According to r²SCAN, AgBr3I2Tl4 [C2/m] has a ⟨d⟩ from the Ag site to its 6 NNs of 3.080 Å.
According to r²SCAN, AgLaSe4Sr2 [P2/m] has a ⟨d⟩ from the Ag site to its 6 NNs of 3.030 Å.
At the r²SCAN level, Ta2AgPdAl2 [C2/m] shows a ⟨d⟩ from the Ag site to its 6 NNs of 2.570 Å.